{"compound": "SiGe", "space_group": "P3̄m1, No. 164", "system": "As substituting for Ge (site 2 of 3), 1/24 substitution", "method": "AM05", "remark": "doubtful: the moment doesn't fit the electron count, so bands are partly filled on this k-mesh", "calculated energy gap between occupied and unoccupied states [eV]": 0.000}
{"compound": "zirconium(IV) selenide (ZrSe₂)", "space_group": "Pca2₁, No. 29", "system": "neutral Zr vacancy, supercell size: 24 atoms", "method": "GFN1-xTB (tight binding)", "calculated energy gap between occupied and unoccupied states [eV]": 0.357}
{"compound": "Ge₂Si₃C₅", "space_group": "R3m, No. 160", "system": "neutral Si vacancy (site 1 of 3), supercell size: 40 atoms", "method": "DFT-r2SCAN", "calculated energy gap between occupied and unoccupied states [eV]": 0.000}
{"compound": "In₅As₄Sb", "space_group": "I4̄m2, No. 119", "method": "DFT-PBEsol", "calculated energy gap between occupied and unoccupied states [eV]": 0.000}
{"compound": "hexagonal Na3Bi", "space_group": "P63/mmc", "system": "neutral Bi interstitial, 24-atom cell", "method": "DFT-PBEsol", "calculated energy gap between occupied and unoccupied states [eV]": 0.000}
{"compound": "MgZn2O3", "space_group": "P3m1", "system": "neutral O vacancy (site 2 of 6), 36-atom cell", "method": "DFT (LDA)", "calculated energy gap between occupied and unoccupied states [eV]": 0.000}
{"compound": "MgZn3S3Te", "space_group": "P3m1", "system": "Sb substituting for Te, 1 in 4", "method": "PBE0", "calculated energy gap between occupied and unoccupied states [eV]": 0.000}
{"compound": "Li₄Zn₄As₃P", "space_group": "P4̄3m, No. 215", "system": "Ga substituting for Zn, 25% Ga-doped", "method": "DFT-PBE", "calculated energy gap between occupied and unoccupied states [eV]": 0.000}